First-principles data

chlorinated monoclinic HfO2(-111), with 2.3 terminal Cl and 6.9 bridging Cl per nm², O atom (bonded to C, and to Hf of the surface) of intact adsorbed HCOOH, coverage 0.76 per nm² by r2SCAN on r2SCAN+rVV10 geometries => ground-state QTAIM charge of O -1.24 e, Bader charge on O in the core-hole state, including the charge of the hole -0.72 e, Bader electrons gained by the adsorbate upon core-hole creation (overestimates the charge transfer) 0.17
non-crystalline In–Ga–Zn oxide with [In]:[Ga]:[Zn] = 3:1:2, In atom (neighbours O at 2.02, 2.10, 2.18 and 2.49 Å; H at 1.70 Å; nearest metal In at 3.19 Å; 1.7 Å from the defect) at an O vacancy with one H 2.3 Å away (charge -1; as H on metal; the missing O was bonded to 3 In and 1 Ga; the metals nearest to the vacant site are Ga at 1.8 Å, In at 2.1 Å, In at 2.3 Å, In at 2.7 Å and Zn at 3.0 Å) by DFT-r2SCAN (remark: such values missed their lab check, which had only other elements; a learned potential made the glass; the structure isn't a minimum in HSE06; it may ionize in a larger cell; metals trap two of the electrons, and in HSE06 such forms are almost never as stable as charge +1; the sign means little, as η is near 1) => indium-115 quadrupolar coupling C_Q -353 MHz, electric-field-gradient (EFG) asymmetry η 0.95
silicon (001) (clean, 2x1 reconstruction), band of the symmetric N-H stretch of NH2 bonded to Si (one mode per cell) at the reacting site after the step NH3(g) → NH2* + H* (at the two atoms of one dimer (bare Si and bare Si)), 2.4 nm² cell by r2SCAN+rVV10 (remark: not checked against measurements; the product may have lower forms) => infrared intensity I⊥ (per cell, field perpendicular to the surface plane) 7.8 km/mol
amorphous SiO2 surface model (OH coverage = 4.1 nm⁻²), band of the symmetric C-H stretch of CH2 bonded to C and Si (one mode per cell) at the reacting site after the step O-H* + O-Si(nPr)Cl2* → (O)2Si(nPr)Cl* + HCl (earlier: Si(nPr)Cl3 binds at O-H and loses Cl as HCl), 1.5 nm² cell by rev-vdW-DF2 (remark: such values missed their lab check in r2SCAN+rVV10; one small patch, and a learned potential made the glass; the product may have lower forms) => harmonic normal-mode frequency 2917 cm⁻¹
alpha-Al2O3, defect pair of a carbon-for-oxygen substitution and a zirconium-for-aluminum substitution (C(O)–Zr(Al)), charge 0, spin 1/2, about C1 symmetry, nucleus: C with 3 Al at 1.92 to 2.01 Å and 1 Zr at 2.04 Å, part of the defect and with the most spin by r2SCAN on HSE06 geometries (remark: in a test radical the isotropic part was over 25% off the all-electron value) => isotropic ¹³C hyperfine coupling constant 104 MHz, ¹³C anisotropic hyperfine parameter b (A∥ = a + 2b) 66.4 MHz
OsAl (space group Pm-3m), free-standing 0.21 nm thick (110) film, 1 atomic layer by RPBE on rescaled r2SCAN geometries (remark: not checked against measurements; the relaxation wasn't fully converged) => energy per atom relative to the bulk crystal at 0 K 1.785 eV atom⁻¹, effective surface energy γ_eff at 0 K (excess energy per nominal area) 2.20 J m⁻²
Al (space group #225), Zr_Al at the 60° 1/2⟨110⟩ dislocation, Burgers vector 1/2⟨110⟩, line along ⟨110⟩, glide plane (111), one defect per 8.5 Å of line by DFT-PBEsol (remark: the same calculation in r2SCAN missed its lab check) => binding energy to the dislocation (positive = attractive) 0.22 eV
amorphous Hf2Si2O5N2, one H2 molecule, at one cell's bottleneck, in a ring of 1 Hf, 5 Si, 4 N and 2 O atoms, centred 1.98 Å from the nearest atom of the undisturbed glass, closest contact H to O 2.15 Å, at the transition state by r2SCAN+rVV10 (remark: a learned potential made the glass) => guest harm. vib. freq. (highest, glass fixed) 4530 cm⁻¹, 2nd highest harmonic eigenfrequency of the guest with the glass immobilised 890 cm⁻¹, 3rd highest harmonic frequency from the guest-only partial Hessian 690 cm⁻¹, 4th highest guest harmonic frequency in the frozen-host approximation 450 cm⁻¹, 5th highest guest harmonic frequency in the frozen-host approximation 170 cm⁻¹
cyclo[CCH(O)CH2CH2CCHCH2CH2]* on Rh(100) by rev-vdW-DF2 (remark: some starts fell apart, so it may be short-lived) => nearest-neighbour O_ads–Rh_surf distance 2.06 angstrom, nearest-neighbour C_ads–Rh_surf distance 2.03 angstrom, oxygen–carbon bond length in the adsorbate 1.43 angstrom, maximum C–C bond distance in the adsorbate 1.56 angstrom
bixbyite In2O3, defect pair of a magnesium-for-indium substitution and a silicon-for-indium substitution (Mg(In)–Si(In)), charge 0, C1 symmetry, local vibrational mode: the 2nd highest of 6 found about its light atoms, mainly a stretch of O-Si by DFT-r2SCAN (remark: its lab check passed, but had no case like this; the structure may be metastable in r2SCAN; further local modes may be missing) => mode frequency (harmonic) 768 cm⁻¹, ω_harm (defect ²⁸Si → ³⁰Si) 763 cm⁻¹, harmonic LVM frequency with one ¹⁶O located 1.69 Å from the defect Si replaced by ¹⁸O 754 cm⁻¹
fluorinated anatase TiO2(101) with 5.2 terminal and 5.2 bridging F per nm², after replacement of 0.9 O per nm² by 2 F each, reaction O(surface) + F2(g) → 2 F(surface) + 1/2 O2(g), 1.16 nm² cell by r2SCAN+rVV10 (remark: not checked against measurements; a rebuilt layer, which a real surface needn't reach) => average reaction energy from zero to this coverage -3.42 eV
H_i in a-In-Ti-O (In:Ti = 5:1), mean over samples by r2SCAN + transition-state theory (remark: a learned potential made the glass; the activation energy is too high, to judge by measurements on In-Ga-Zn oxides) => log10 of the effective defect diffusivity in cm²/s at 100 °C, Fermi level at the conduction band minimum, including trapping at charge -1 -18.2, log10 of the effective defect diffusivity in cm²/s at 200 °C, Fermi level at the conduction band minimum, including trapping at charge -1 -14.7, log10 of the effective defect diffusivity in cm²/s at 300 °C, Fermi level at the conduction band minimum, including trapping at charge -1 -12.3, log10 of the effective defect diffusivity in cm²/s at 400 °C, Fermi level at the conduction band minimum, including trapping at charge -1 -10.7
GaN (space group #186), N-site S at an a-type TED, Burgers vector 1/3⟨11-20⟩, line along [0001], glide plane (1-100), core structure: 8 ring, one defect per 10.4 Å of line by HSE06 on r2SCAN geometries (remark: the same calculation in r2SCAN missed its lab check in Si; the clean core has a lower form, which was corrected for; the core shifts or is rebuilt, so it depends on the defects' spacing) => binding energy to the dislocation in charge state +1 (positive = attractive) 2.02 eV
MoN (space group Pnma), C trapped at a vacancy of Mo, C next to 1 N, host N displaced off the lattice sites by RPBE on rescaled r2SCAN geometries (remark: not checked against measurements) => Eb of interstitial C to the vacancy (no ZPE, Eb > 0 for attraction) 0.60 eV, Eb(C–vacancy) for interstitial C (positive = bound, incl. r²SCAN ZPE) 0.58 eV
orthorhombic antipolar ZrO2 (space group No. 61, Pbca) containing lanthanum on 6.25% and molybdenum on 3.12% of its cation sites, stress-free, one quasi-random Zr29La2MoO64 cell by HSE06 on r2SCAN+rVV10 geometries (remark: not checked against measurements) => energy relative to the polar orthorhombic Pca2_1 phase -3.9 meV per formula unit
amorphous ternary oxide containing indium and gallium in a mole ratio of 3 to 1, O atom (bonded to 3 In; to 4 In without the defect; 2.00 Å from the defect) at an O vacancy with one H 3.2 Å away (charge -1; as H on metal; the missing O was bonded to 4 In; the metals nearest to the vacant site are In at 1.8 Å, In at 1.8 Å, In at 2.4 Å, In at 3.8 Å and In at 3.8 Å) by HSE06 on r2SCAN geometries (remark: such values missed their lab check; a learned potential made the glass; metals trap two of the electrons, and in HSE06 such forms are almost never as stable as charge +1) => ¹⁷O quadrupolar coupling constant C_Q 6.09 MHz